Computed values

gas-phase reaction CH3CH(CH3)NCCH2 → CH3CHCH3 + CH2CN; ωB97M(2)//PBE0-D3(BJ) (remark: not checked against measurements); enthalpy of reaction at 298 K: 230.4 kJ/mol